Within HISS, rhombohedral TaNb3Mo3Al in R3, #146 is found to have a calculated band gap of 0.00 eV.
1T-SiTe2 in P-3m1 (-2% uniaxial strain along [11-20]) was studied in HISS+SOC, where its density of states within about 0.2 eV of the Fermi level equals 0.257 states/eV per atom and its mean Fermi velocity equals 5.337 10⁵ m/s.